compound, case, method, remark, Eckart tunnelling correction κ for the highest-energy TS at 100 °C, Eckart tunnelling correction κ for the highest-energy TS at 200 °C, Eckart tunnelling correction κ for the highest-energy TS at 300 °C, Eckart tunnelling correction κ for the highest-energy TS at 400 °C
gas-phase reaction RuCp2 + Si(OH)(OSiH3)3 → RuCp(OH) + Si(OSiH3)3(cyclo[CHCHCHCHCH]), second reactant: a molecular model of a lone silanol; surface modeled: silica, ωB97M-V//ωB97X-D3(BJ), "another of the model's groups binds in the highest saddle, which may lie too low", 1, 1, 1, 1
reaction of Sn(CH3)Cl3 with HCl to form SnCl4 and CH4 in the gas phase, -, ωB97M-V//ωB97X-D3(BJ), -, 3.7, 2.1, 1.6, 1.4